Simulation summary

compound	case	functional	remark	result
elementary step *OH → *H + *O on Cu(111)	-	harmonic transition-state theory on RPBE//rev-vdW-DF2	-	log10 of the forward rate constant in s⁻¹ (200 °C) -2.4; log10 of the forward rate constant in s⁻¹ (300 °C) 0.3; log10 of the forward rate constant in s⁻¹ (400 °C) 2.2; log10 of the backward rate constant in s⁻¹ (300 °C, per site at unit coverages) 4.9
reaction Ir(MeCp)(cod)* + O* → Ir(MeCp)* + cyclo[CH(O)CH2CH2CHCHCH2CH2CH]* on Ir(111)	cod: 1,5-cyclooctadiene	harmonic transition-state theory on r2SCAN+rVV10//rev-vdW-DF2	the same calculation in rev-vdW-DF2 missed its lab check on barriers; the path may rise further; only an estimate, as no saddle converged	log10 of the forward rate constant in s⁻¹ (200 °C, per site at unit coverages) -6.5; log10 of the forward rate constant in s⁻¹ (300 °C, per site at unit coverages) -3.0; log10 of the forward rate constant in s⁻¹ (400 °C, per site at unit coverages) -0.5; log10 of the backward rate constant in s⁻¹ (300 °C, per site at unit coverages) -22.3
splitting of Al(CH3)Cl2* into AlCl2* and CH3* on Al-terminated γ-TiAl(110)	-	harmonic transition-state theory on RPBE//rev-vdW-DF2	-	log10 of the forward rate constant in s⁻¹ (200 °C) 8.0; log10 of the forward rate constant in s⁻¹ (300 °C) 8.7; log10 of the forward rate constant in s⁻¹ (400 °C) 9.3; log10 of the backward rate constant in s⁻¹ (300 °C, per site at unit coverages) 9.9; log10 of the reaction probability per collision from the gas (300 °C) -0.6
HCOOH* → HCO* + OH* on Ni(111)	-	harmonic transition-state theory on optB88-vdW//rev-vdW-DF2	the same calculation in rev-vdW-DF2 missed its lab check on barriers	log10 of the forward rate constant in s⁻¹ (200 °C) 5.0; log10 of the forward rate constant in s⁻¹ (300 °C) 6.2; log10 of the forward rate constant in s⁻¹ (400 °C) 7.1; log10 of the backward rate constant in s⁻¹ (300 °C, per site at unit coverages) 4.7; log10 of the reaction probability per collision from the gas (300 °C) -4.2
elementary step CH3OH* + * → CH3O* + H* on Mo(111)	-	harmonic transition-state theory on rev-vdW-DF2	this method missed its lab check on barriers	log10 of the forward rate constant in s⁻¹ (200 °C) 10.4; log10 of the forward rate constant in s⁻¹ (300 °C) 10.8; log10 of the forward rate constant in s⁻¹ (400 °C) 11.2; log10 of the backward rate constant in s⁻¹ (300 °C, per site at unit coverages) 0.3; log10 of the reaction probability per collision from the gas (300 °C) 0.0
the reaction Al(CH3CH(CH2)CH3)(EtCp)* → Al(CH3CH(CH2)CH3)* + (EtCp)* on Al/Ir-terminated IrAl(110)	-	harmonic transition-state theory on rev-vdW-DF2	this method missed its lab check on barriers	log10 of the forward rate constant in s⁻¹ (200 °C) 10.4; log10 of the forward rate constant in s⁻¹ (300 °C) 11.0; log10 of the forward rate constant in s⁻¹ (400 °C) 11.3; log10 of the backward rate constant in s⁻¹ (300 °C, per site at unit coverages) 9.8
CH4* → CH3* + H* on Al-precovered Al/Ni-terminated NiAl(110) (12.8 Al/nm²)	0.94 nm² surface supercell	harmonic transition-state theory on rev-vdW-DF2	this method missed its lab check on clean surfaces' barriers	log10 of the forward rate constant in s⁻¹ (200 °C) -4.8; log10 of the forward rate constant in s⁻¹ (300 °C) -2.2; log10 of the forward rate constant in s⁻¹ (400 °C) -0.4; log10 of the reaction probability per collision from the gas (300 °C) -13.3
surface reaction Al(CH3CH(CH2)CH3)Cl2(ads) → Al(CH3CH(CH2)CH3)Cl(ads) + Cl(ads) on aluminum-terminated Al3Ti(110)	-	harmonic transition-state theory on RPBE//rev-vdW-DF2	-	log10 of the forward rate constant in s⁻¹ (200 °C) 11.0; log10 of the forward rate constant in s⁻¹ (300 °C) 11.3; log10 of the forward rate constant in s⁻¹ (400 °C) 11.5; log10 of the backward rate constant in s⁻¹ (300 °C, per site at unit coverages) 11.3; log10 of the reaction probability per collision from the gas (300 °C) -0.5
CH3NC(CH3)NC* + O* → CH2NC(CH3)NC* + OH* on Rh(111)	-	harmonic transition-state theory on optB88-vdW//rev-vdW-DF2	the same calculation in rev-vdW-DF2 missed its lab check on barriers	log10 of the forward rate constant in s⁻¹ (200 °C, per site at unit coverages) -1.1; log10 of the forward rate constant in s⁻¹ (300 °C, per site at unit coverages) 1.2; log10 of the forward rate constant in s⁻¹ (400 °C, per site at unit coverages) 2.9; log10 of the backward rate constant in s⁻¹ (300 °C, per site at unit coverages) 2.7
conversion of the ring species cyclo[CH2CH2CH2CH2CH2CH2CH2CH2]* to cyclo[CH2CH2CH2CH2CH2CH2CH2CH]* with release of H* onto Ru(0001)	-	harmonic transition-state theory on RPBE//rev-vdW-DF2	the reactant is unbound in this method, so this means little	log10 of the forward rate constant in s⁻¹ (200 °C) 4.0; log10 of the forward rate constant in s⁻¹ (300 °C) 5.5; log10 of the forward rate constant in s⁻¹ (400 °C) 6.6
the reaction CH3N* → CH3* + N* on Si/Ti-terminated Ti5Si3(0001)	-	harmonic transition-state theory on optB88-vdW//rev-vdW-DF2	the same calculation in rev-vdW-DF2 missed its lab check on barriers; the program warned about an electronic state; its magnetic state may differ from rev-vdW-DF2's	log10 of the forward rate constant in s⁻¹ (200 °C) 0.1; log10 of the forward rate constant in s⁻¹ (300 °C) 2.5; log10 of the forward rate constant in s⁻¹ (400 °C) 4.3; log10 of the backward rate constant in s⁻¹ (300 °C, per site at unit coverages) -9.4
reaction Mo((CH3)3CN)2(N(CH3)2)(NH2)* → Mo((CH3)3CN)2(N(CH3)2)* + NH2* on Mo/N-terminated β-Mo2N(001)	-	harmonic transition-state theory on RPBE//rev-vdW-DF2	the program warned about an electronic state	log10 of the forward rate constant in s⁻¹ (200 °C) 4.1; log10 of the forward rate constant in s⁻¹ (300 °C) 5.7; log10 of the forward rate constant in s⁻¹ (400 °C) 6.9; log10 of the backward rate constant in s⁻¹ (300 °C, per site at unit coverages) 8.7
reaction Sc(acac)3* → Sc(acac)2* + acac* on Sc/Si-terminated ScSi(010) (axes c < a < b)	acac: acetylacetonate	harmonic transition-state theory on r2SCAN+rVV10//rev-vdW-DF2	the same calculation in rev-vdW-DF2 missed its lab check on barriers; the program warned about an electronic state	log10 of the forward rate constant in s⁻¹ (200 °C) 3.1; log10 of the forward rate constant in s⁻¹ (300 °C) 5.0; log10 of the forward rate constant in s⁻¹ (400 °C) 6.4; log10 of the backward rate constant in s⁻¹ (300 °C, per site at unit coverages) -2.2; log10 of the reaction probability per collision from the gas (300 °C) 0.0
the reaction CHCHCH* → CHCCH* + H* on Si-terminated hexagonal MoSi2(10-11)	-	harmonic transition-state theory on rev-vdW-DF2	this method missed its lab check on barriers	log10 of the forward rate constant in s⁻¹ (200 °C) 1.7; log10 of the forward rate constant in s⁻¹ (300 °C) 3.8; log10 of the forward rate constant in s⁻¹ (400 °C) 5.2; log10 of the backward rate constant in s⁻¹ (300 °C, per site at unit coverages) 4.5
splitting of surface-bound SiH3OCH(CH2N(CH3)2)(CH3) into surface-bound SiH2OCH(CH2N(CH3)2)(CH3) and one H adatom on the NiSi2(111) slab terminated by silicon	-	harmonic transition-state theory on r2SCAN+rVV10//rev-vdW-DF2	the same calculation in rev-vdW-DF2 missed its lab check on barriers; it probably has a faster way to split	log10 of the forward rate constant in s⁻¹ (200 °C) 4.9; log10 of the forward rate constant in s⁻¹ (300 °C) 6.2; log10 of the forward rate constant in s⁻¹ (400 °C) 7.1; log10 of the backward rate constant in s⁻¹ (300 °C, per site at unit coverages) -2.8; log10 of the reaction probability per collision from the gas (300 °C) -3.9
the reaction AlH(CH3)2* + RuF5* → AlH(CH3)2F* + RuF4* on Al-terminated RuAl(100)	-	harmonic transition-state theory on r2SCAN+rVV10//rev-vdW-DF2	the same calculation in rev-vdW-DF2 missed its lab check on barriers	log10 of the forward rate constant in s⁻¹ (200 °C, per site at unit coverages) 7.4; log10 of the forward rate constant in s⁻¹ (300 °C, per site at unit coverages) 8.5; log10 of the forward rate constant in s⁻¹ (400 °C, per site at unit coverages) 9.3; log10 of the backward rate constant in s⁻¹ (300 °C, per site at unit coverages) -10.9